Calculated properties

NiRb2P2 (Cmcm, orthorhombic), temperature: 300, doping: 20
functional: a constant relaxation time in r²SCAN with spin-orbit coupling
Seebeck coefficient at 300 K and an electron concentration of 10²⁰ cm⁻³ in the constant relaxation time approximation: -251 uV/K
CRTA Seebeck coefficient α at a p-type carrier density of 10²⁰ cm⁻³ and 300 K: 280 uV/K

Bi2AgCs4Fr (R-3m, rhombohedral), temperature: 300, doping: 20
functional: a constant relaxation time in r²SCAN with spin-orbit coupling
Seebeck coefficient at 300 K and an electron concentration of 10²⁰ cm⁻³ in the constant relaxation time approximation: -26 uV/K
CRTA Seebeck coefficient α at a p-type carrier density of 10²⁰ cm⁻³ and 300 K: 232 uV/K

LaSr3P3 (Cc, monoclinic), temperature: 300, doping: 20
functional: a constant relaxation time in r²SCAN with spin-orbit coupling
Seebeck coefficient at 300 K and an electron concentration of 10²⁰ cm⁻³ in the constant relaxation time approximation: -308 uV/K
CRTA Seebeck coefficient α at a p-type carrier density of 10²⁰ cm⁻³ and 300 K: 123 uV/K

Au3La3Sb4 (I-43d, cubic), temperature: 300, doping: 20
functional: a constant relaxation time in r²SCAN with spin-orbit coupling
Seebeck coefficient at 300 K and an electron concentration of 10²⁰ cm⁻³ in the constant relaxation time approximation: -122 uV/K
CRTA Seebeck coefficient α at a p-type carrier density of 10²⁰ cm⁻³ and 300 K: 212 uV/K

Heusler Ru2TiSn (Fm-3m), temperature: 300, doping: 20
functional: a constant relaxation time in r²SCAN with spin-orbit coupling
Seebeck coefficient at 300 K and an electron concentration of 10²⁰ cm⁻³ in the constant relaxation time approximation: -305 uV/K
CRTA Seebeck coefficient α at a p-type carrier density of 10²⁰ cm⁻³ and 300 K: 65 uV/K

Zn4CaSrN4 (P-3m1, trigonal), temperature: 300, doping: 20
functional: a constant relaxation time in r²SCAN with spin-orbit coupling
Seebeck coefficient at 300 K and an electron concentration of 10²⁰ cm⁻³ in the constant relaxation time approximation: -27 uV/K
CRTA Seebeck coefficient α at a p-type carrier density of 10²⁰ cm⁻³ and 300 K: 157 uV/K

Cd4RbAs3 (P4/mmm, tetragonal), temperature: 300, doping: 20
functional: a constant relaxation time in r²SCAN with spin-orbit coupling
Seebeck coefficient at 300 K and an electron concentration of 10²⁰ cm⁻³ in the constant relaxation time approximation: -84 uV/K
CRTA Seebeck coefficient α at a p-type carrier density of 10²⁰ cm⁻³ and 300 K: 99 uV/K

BaAg2GeS4 (I-42m, tetragonal), temperature: 300, doping: 20
functional: a constant relaxation time in r²SCAN with spin-orbit coupling
Seebeck coefficient at 300 K and an electron concentration of 10²⁰ cm⁻³ in the constant relaxation time approximation: -37 uV/K
CRTA Seebeck coefficient α at a p-type carrier density of 10²⁰ cm⁻³ and 300 K: 78 uV/K

Bi2Au3Rb2Cs (R-3m, rhombohedral), temperature: 300, doping: 20
functional: a constant relaxation time in r²SCAN with spin-orbit coupling
Seebeck coefficient at 300 K and an electron concentration of 10²⁰ cm⁻³ in the constant relaxation time approximation: -68 uV/K
CRTA Seebeck coefficient α at a p-type carrier density of 10²⁰ cm⁻³ and 300 K: 221 uV/K